## elementary step Ru(acac)2* → Ru(CH3C(O)CHC(CH2)O)(acac)* + H* over Ru(10-11), acac: acetylacetonate
rev-vdW-DF2 results
remark: this method puts whole depositions too far uphill
reaction energy (each species adsorbed separately): -0.72 eV

## 4H-silicon carbide in P63mc, nitrogen interstitial neighboring nitrogen at the carbon position, 4H polytype, charge 0, Cs symmetry, local vibrational mode: the 2nd highest of 5
RPBE at r2SCAN's lattice results
harmonic wavenumber: 1052 cm-1

## an O vacancy in amorphous InGaZnO4 (cooled at 3 K/ps), 168-atom sample no. 3
r2SCAN + transition-state theory results
remark: a learned potential made the glass; not checked against measurements
log10 of the defect's diffusivity in cm²/s (charge +2, at 100 °C): -17.7
log10 of the defect's diffusivity in cm²/s (charge +2, at 200 °C): -14.3
log10 of the defect's diffusivity in cm²/s (charge +2, at 300 °C): -12.2
log10 of the defect's diffusivity in cm²/s (charge +2, at 400 °C): -10.6

## ordered Si0.5Ge0.5 in F-43m, Si primary knock-on atom (PKA), bonded to 4 Ge, 144-atom cell at 0 K, kicked along [1 1 0.17], 28° from pointing at a bonded neighbour, on a line that passes 0.5 Å from the Si atom 3.9 Å ahead
r2SCAN molecular dynamics results
farthest excursion of the struck atom (after a recoil of 6.91 eV): 1.71 Å
farthest excursion of the struck atom (after a recoil of 8.29 eV): 2.22 Å
farthest excursion of the struck atom (after a recoil of 9.95 eV): 2.48 Å
farthest excursion of the struck atom (after a recoil of 11.9 eV): 2.70 Å
farthest excursion of the struck atom (after a recoil of 14.3 eV): 2.97 Å
farthest excursion of the struck atom (after a recoil of 17.2 eV): 3.43 Å

## the transition state of the gas-phase insertion Si(CH3)3(N(CH3)2) + SiCl2 → CH3N(CH3)Si(CH3)2SiCl2CH3, singlet path
ωB97X-D3(BJ) results
Si-C distance (breaking bond): 2.24 Å
Si-C Mayer bond order (breaking bond): 0.47
Si-Si distance (forming bond): 2.45 Å
Si-Si Mayer bond order (forming bond): 0.65
Si-C distance (forming bond): 2.12 Å
Si-C Mayer bond order (forming bond): 0.69

## GaN(0001) (0.75 ML OH and 0.25 ML H2O filling the Ga top sites) + 5.7 HF adsorbed per nm², removal of one surface atom as GaF3(g), 1.05 nm² cell
r2SCAN+rVV10 results
remark: not checked against measurements; a rebuilt layer, which a real surface needn't reach; an upper bound; the polar slab has an unscreened field; the starting surface has a lower form
removal energy (at the easiest site found, with any ligands taken from the surface): 4.02 eV

## reaction Sc(MeCp)3(g) + 3/2 [AlI3]2(g) + 3 H2(g) → Al3Sc(s) + 3 cyclo[C(CH2)CHCHCHCH](g) + 9 HI(g)
r2SCAN+rVV10//rev-vdW-DF2 results
remark: this method missed its lab check, putting depositions too far uphill
electronic reaction energy: 16.32 eV
reaction free energy with each gas at 1 bar (200 °C): 10.95 eV
reaction free energy with each gas at 1 bar (300 °C): 10.00 eV
reaction free energy with each gas at 1 bar (400 °C): 9.05 eV

## gas-phase dissociation SH(OEt)⁺ → S(OEt)⁺ + H
ωB97M-V//ωB97X-D3(BJ) results
remark: not checked against measurements
dissociation energy at 0 K: 3.26 eV